Calculations on Ce2 N5 Ti1 Y1 (Cmc2_1) with HSE06 yield a calculated energy gap of 2.26 eV.